| compound | space group | method | result |
|---|---|---|---|
| Mg2Pd3In3 | P63/mcm | r²SCAN | resistivity times mean free path along worst axis 22.6 ×10⁻¹⁶ Ω m² |
| Ca5PdZn4 intermetallic | P4/mmm | r²SCAN | resistivity times mean free path along worst axis 16.0 ×10⁻¹⁶ Ω m² |
| Y2ZnGa3 intermetallic | P3m1 | r²SCAN | resistivity times mean free path along worst axis 16.4 ×10⁻¹⁶ Ω m² |
| calcium gold antimonide Ca5Au2Sb | I4/mcm | r²SCAN | resistivity times mean free path along worst axis 38.9 ×10⁻¹⁶ Ω m²; spin polarisation of current 18 % |